Calculations on adsorbed AlH(CH3)2 on iPr-amd-precovered (1.2 nm⁻²) Al/Ni-terminated NiAl(110) (1.64 nm² cell, iPr-amd: N,N'-diisopropylacetamidinate) with RPBE//rev-vdW-DF2 (remark: the same calculation in rev-vdW-DF2 missed its lab check on clean surfaces) yield an adsorption energy (negative if bound) of -0.62 eV.
Calculations on the removal of one surface atom as CS2(g) on initially bare 4H-SiC(11-20), after adsorbing 7.5 S per nm² (1.07 nm² cell) with rev-vdW-DF2//r2SCAN+rVV10 (remark: not checked against measurements; an upper bound) yield a removal energy (at the easiest site found, with any ligands taken from the surface) of 4.25 eV.
Calculations on a Zn atom (bonded to 4 O; 3.64 Å from the defect) at an O vacancy (charge +2; the missing O was bonded to 4 In; nearest metals In at 2.3 Å, In at 2.4 Å, In at 2.4 Å, Zn at 2.8 Å and In at 3.3 Å) in amorphous In-Ga-Zn oxide (In:Ga:Zn = 1:1:2) with LAK on r2SCAN geometries (remark: such values missed their lab check; a learned potential made the glass; includes a lasting rearrangement of the glass) yield a quadrupole coupling C_Q of ⁶⁷Zn of 26.2 MHz.
Calculations on an O atom (bonded to 1 In and 2 Ga; 2.99 Å from the defect) at an O vacancy holding one H (charge +1; as H on metal; the missing O was bonded to 1 In and 2 Ga; nearest metals Ga at 1.7 Å, In at 2.0 Å, Ga at 2.6 Å, Ga at 3.3 Å and In at 3.4 Å) in amorphous indium gallium oxide with an atomic In:Ga ratio of 1:2 with HSE06 on r2SCAN geometries (remark: such values missed their lab check; a learned potential made the glass) yield a quadrupole coupling C_Q of ¹⁷O of 5.75 MHz.
Calculations on substitutional antimony on an nickel site in a-Ni60Nb40 (average over sites) with PBEsol on r2SCAN geometries (remark: not checked against measurements; a learned potential made the glass; only 2 sites gave a value) yield a substitution energy (against bulk Sb and bulk Ni) of 0.61 eV.
Calculations on gaseous LaCl3(thf) (name: trichloro(tetrahydrofuran)lanthanum) with ωB97M-V//ωB97X-D3(BJ) (remark: not checked against measurements) yield a vertical ionization energy of 10.65 eV, an adiabatic ionization energy of 9.48 eV, an adiabatic electron affinity of 0.47 eV and an anion vertical detachment energy of 0.99 eV.
Calculations on the band of the bend of CH bonded to two C and Co (mixed with the bend of CH bonded to two C; the 2nd highest in wavenumber of 3 such; 2 modes per cell) at the reacting site after the step aniline → NHPh* + H* (aniline dissociates at a bond to H) on bare Co(0001) surface (0.8 nm² surface cell) with r2SCAN+rVV10 (remark: the product may have lower forms) yield a share of the named motion in the band of 37 %.
With RPBE ΔSCF on r2SCAN+rVV10 geometries, we obtain for a C atom (in C3H9AlN; bonded to 3 H and N; one of 3 alike) of reacted AlH3(NMe3) (split into C3H11AlN (on Ir and O) and H (on Ir)) on Ir(111)-(2×2)-O (θ = 1/4, fcc sites) (adsorbed at an areal density of 0.98/nm²) (remark: not checked against measurements; other products may be lower; the hole is probably overscreened in this small cell) a core-level C 1s binding-energy shift (relative to C bonded to 3 H and N in gaseous AlH3(NMe3), after adding the adsorbate-free surface's work function) of 0.39 eV.
Calculations on Ru(dmbd)(CO)3 adsorbed on Ru(10-15) (dmbd: 2,3-dimethylbutadiene) with r2SCAN+rVV10//rev-vdW-DF2 (remark: the same calculation in rev-vdW-DF2 missed its lab check on binding energies) yield a harmonic free energy of adsorption at 10 Pa (200 °C) of -4.10 eV, a harmonic free energy of adsorption at 10 Pa (300 °C) of -3.78 eV and a harmonic free energy of adsorption at 10 Pa (400 °C) of -3.46 eV.
With r2SCAN on HSE06 geometries, we obtain for the V_O–Nb_Zr center in monoclinic zirconia (charge -1, spin 1, on the O site with 4 Zr at a mean 2.21 Å, about C1 symmetry, nucleus: Zr with 6 O at 2.01 to 2.32 Å, 3.3 Å from the atom with the most spin) (remark: hardly checked against measurements for such a metal; the isotropic part lacks core polarization; in a test radical the isotropic part was over 25% off the all-electron value) an axial ⁹¹Zr hyperfine coupling b (A∥ = a + 2b) of 1.28 MHz.
With optB86b-vdW on r2SCAN geometries, we obtain for Ta impurity in cubic ScAl (Pm-3m, No. 221) (rich limits from the elemental reference phases or the onset of spontaneous vacancy formation, neglecting secondary compound phases) (remark: the same calculation in r2SCAN missed its lab check; this route is in doubt) an equilibrium activation energy of diffusion by Al vacancies, from its most stable site (Sc-rich) of 3.31 eV and an equilibrium activation energy of diffusion by Al vacancies, from its most stable site (Al-rich) of 4.41 eV.
With rev-vdW-DF2, we obtain for the band of the torsion of OH bonded to Si (mixed with the bend of SiH bonded to two N and O; the lower in wavenumber of 2 such; one mode per cell) at the reacting site after the step Hf-O-H* + SiH(NMe2)3 → Hf-O-SiH(NMe2)2* + HNMe2 (earlier: HfCl4 binds at O-H and loses Cl as HCl, then H2O replaces the grafted group's Cl with OH, releasing HCl (three times)) on α-cristobalite SiO2(101) with 4.9 single silanols per nm² (1.6 nm² cell) (remark: such values missed their lab check in r2SCAN+rVV10; the product may have lower forms) a harmonic wavenumber of 820 cm-1.
With DFT (r2SCAN), we obtain for cubic scandium trialuminide (Pm-3m, No. 221) (L12 structure, P = 4 GPa held constant, [111] uniaxial tension, other stresses relaxed, stress and strain zeroed at the hydrostatic state) (remark: past the first instability in r2SCAN) a transverse strain (along [1-10], at 32.5% tensile strain) of -2.1 %.
With HSE06 ΔSCF on r2SCAN geometries, we obtain for Si on B's site next to interstitial H in h-BN (P63/mmc) (at the measured lattice, charge 0, atom: Si with 1 H at 1.44 Å and 3 N at 1.68 Å, part of the defect) (remark: such values missed their lab check; the frozen core may make Si's shifts 10 to 20% too large) a core-level Si 2p binding-energy shift (relative to Si on B's site at charge +1) of -2.25 eV.
Calculations on the N_O–F_O center in periclase (magnesium oxide) (charge +1, spin 1/2, about C2 symmetry, nucleus: O with 6 Mg at 2.09 to 2.11 Å, 3.02 Å from the atom with the most spin, mean of 2 alike) with hybrid DFT (HSE06) (remark: the sign means little, as η is near 1) yield a quadrupole coupling eQVzz/h of ¹⁷O of 0.13 MHz and a field-gradient asymmetry η of 0.95.
Calculations on the reaction Si-C + HBr → Si-Br + H-C of one molecule with one Si-C bond in a-SiOC (9 at.% C, H-free, Si42C10O64 supercell) (at one bond of length 1.88 Å chosen for a low saddle-point energy, nearest neighbours 2 O and 2 C for the attacked Si and 4 Si for the leaving C (at 87°, 109° and 139° relative to the bond)) with r2SCAN+rVV10 (remark: this method missed its lab check on reaction energies; the glass is a bond-switching model) yield a reaction energy (from the free gas and the empty glass, negative if favourable) of 1.00 eV.
Calculations on Al on Sn's site next to N on O's site in rutile SnO2 (P42/mnm) (charge -1, spin 1/2, about C2v symmetry, nucleus: N with 1 Al at 2.03 Å and 2 Sn at 2.11 Å, part of the defect and with the most spin) with DD-PBE0 on HSE06 geometries yield an isotropic ¹⁴N hyperfine coupling a of 28.1 MHz, an axial ¹⁴N hyperfine coupling b (A∥ = a + 2b) of 41.2 MHz, a quadrupole coupling eQVzz/h of ¹⁴N of 4.34 MHz and a net spin on the atom (in its Voronoi cell) of 0.935 electrons.
With DFT (r2SCAN), we obtain for diffusion of the pair of substitutional Si and a vacancy on Hf sites in bulk monoclinic HfO2 (with charge -4) (remark: this method missed its lab check; no finite-size charge correction) a migration barrier of 4.22 eV.
With hybrid DFT (HSE06), we obtain for the Ni_i defect in cubic dysprosium oxide (using elemental reference phases for the atomic chemical potentials) (remark: a lower state may be missing; a hybrid suits this metal reservoir poorly; the guest's 4f shell is frozen; not checked against measurements) a formation energy with Fermi level in mid gap of 1.80 eV, a most stable charge with Fermi level in mid gap of 2 e, a formation energy with Fermi level at valence band top (charge +3) of -3.81 eV, a formation energy with Fermi level at valence band top (charge +2) of -3.66 eV, a formation energy with Fermi level at valence band top (charge +1) of -0.91 eV and a formation energy with Fermi level at valence band top (charge 0) of 2.92 eV.
Calculations on an O vacancy near the interface of a-Al2O3 on In2O3(001) in the bixbyite (Ia-3) structure (distance to interface 2 = 5.1 Å, in a-Al2O3, Al coordination number 3) with hybrid DFT (HSE06) (remark: one site in one model) yield a net spin moment (charge state 0) of 0.00 μB and a shortest distance across the vacancy, Al-Al (charge state 0) of 2.66 Å.
With DFT (r2SCAN), we obtain for vacancy-mediated Cu diffusion in trigonal Ni2Al3 (P-3m1, No. 164) (on the Ni sublattice, in a pair with one Ni vacancy) a Bader charge of Cu (in the lowest state) of -2.01 e, a magnetic moment of Cu (in the lowest state) of 0 μB, a relaxation volume (in the lowest state) of 0.2 Å³, a shortest Cu-Al distance (in the lowest state) of 2.47 Å and a shortest Cu-Ni distance (in the lowest state) of 2.71 Å.
Calculations on antipolar orthorhombic (Pbca) Hf0.5Zr0.5O2 with Y on 6.25% of the cation sites and P on 6.25% of the cation sites (stress-free, one quasi-random Hf14Zr14Y2P2O64 cell) with r2SCAN+rVV10 (remark: not checked against measurements) yield a shortest edge of the pseudocubic cell of 5.067 Å, a middle edge of the pseudocubic cell of 5.094 Å and a longest edge of the pseudocubic cell of 5.234 Å.
Calculations on one Ta adatom on strained Ti(0001) (ε_xx = ε_yy = +3%) with transition-state theory on PBEsol (remark: not checked against measurements; functionals disagree on its spin; the prefactor is assumed, and may be tenfold off) yield a rate per path of hopping in the easiest direction (25 °C) of 2.5e+11 s⁻¹.
With DFT-PBEsol, we obtain for Cr on Pt's site at the 1/2⟨110⟩ 60° dislocation in Pt (Fm-3m) (Burgers vector 1/2⟨110⟩, line along ⟨110⟩, glide plane (111), one defect per 8.3 Å of line) a distance from Cr to its nearest atom (in the bulk) of 2.72 Å, a Löwdin charge of Cr (in the bulk) of 0.42 e and a Hirshfeld moment of Cr (in the bulk) of 2.24 μB.